Computed values

| Crystal | System | Theory | Remark | Centroid of the Bi p resonance in the valence band relative to E_VBM [eV] | Bottom of the Bi p level in the valence band (above the valence band edge) [eV] | E_top of the Bi p valence-band level, E − E_VBM [eV] | Electron occupancy of the resonant Bi p level in the valence band [%] | Share on Bi of the Bi p level in the valence band [%] |
|---|---|---|---|---|---|---|---|---|
| diamond (Fd-3m) with Bi on 3.12% of the C sites (5.5×10²¹ cm⁻³) | periodic array of neutral dopants, at the undoped r2SCAN lattice, no spin-orbit coupling | r2SCAN | not checked against measurements; its carriers are neither clearly free nor bound | -1.58 | -1.90 | -1.17 | 100 | 27 |